Task: estimate the MVS result for the point defect Pb<sub>Mo</sub> in MoFe<sub>2</sub>Al (Fm-3m, no. 225) (1 out of 8) (remark: not the ground state; doubtful).
Answer: D(E) averaged from about 0.4 eV below to about 0.4 eV above E<sub>F</sub> 1.020 states/eV per atom, degree of spin polarisation around E<sub>F</sub> -33.99 %, net spin magnetization integrated over the cell 29.85 μB and maximum atom-resolved spin moment 2.340 μB

Q: What does DFT (r2SCAN) give for YZnGe (P6<sub>3</sub>/mmc, no. 194)?
A: The D(E) averaged from about 0.4 eV below to about 0.4 eV above E<sub>F</sub> is 0.213 states/eV per atom.

Q: What does r²SCAN+SOC give for the point defect Ge<sub>Si</sub> (site 3 of 4) in Ir<sub>3</sub>RhSi<sub>4</sub> (Pm, no. 6) (1 out of 16)?
A: The D(E) averaged from about 0.4 eV below to about 0.4 eV above E<sub>F</sub> is 0.349 states/eV per atom.

Task: estimate the DFT (LDA) result for Ca<sub>8</sub>Bi<sub>5</sub>S (I-4, no. 82).
Answer: D(E) averaged from about 0.4 eV below to about 0.4 eV above E<sub>F</sub> 0.424 states/eV per atom